First-principles data

At the r2SCAN+rVV10 and PBEsol+U level, MnTe (F-43m) shows an electronic contribution to the dielectric constant of 6.75, a lattice contribution to the static dielectric constant of 1.95, a refractive index n of 2.60, a n_max − n_min of 0.000, a below-gap reflectance of 0.197 and an electronic polarizability α_e of 9.68 Å³ per formula unit. Experiment gives MnTe (P63/mmc) a refractive index of 3.26 (at 589 nm). Experiment gives MnTe (hexagonal, P63/mmc) an electronic permittivity of 11.5 (single crystal, 300 K, unpolarised light, Kramers-Kronig of IR reflectance).
At the DFT-r2SCAN level, triclinic BiMgO(AsO4) (P-1) (at 300 K) shows a median mean free path of heat carriers of 52 nm, a median group velocity v_g of the heat carriers of 2.4 km/s and a median heat-carrier lifetime of 19 ps.